First-principles data

When Cr2NiPt5 [I4/mmm] is calculated with DFT-PBEsol, the ΔE$_{mix}$ vs. Pm$\bar{3}$m CrPt$_3$ and Pm$\bar{3}$m CrNi$_3$ is -10.4 meV/atom, the ν$_{VRH}$ is 0.294, the speed of sound (longitudinal, polycrystalline) is 4.941 km s⁻¹, the polycrystalline shear wave velocity is 2.671 km s⁻¹ and the Θ$_D$ (elastic) is 369.3 K.